Computed values

HSE06@PBE run on orthorhombic GeSiO₄ (Cmmm), V_O⁰ center (next to 2 Ge and 1 Si), 24-atom supercell finished: calculated widest gap near the Fermi level = 3.344 eV, calculated gap between filled and empty levels = 3.344 eV
HSE06 hybrid DFT run on trigonal ZrHfS₃Se (P3m1), V_S⁰ center (site 2 of 3), 24-atom supercell (remark: doubtful: the moment doesn't fit the electron count, so bands are partly filled on this k-mesh) finished: calculated widest gap near the Fermi level = 0.293 eV, calculated gap between filled and empty levels = 0.000 eV, net spin moment of the cell = 1.5 μB, largest spin moment on one atom = 0.178 μB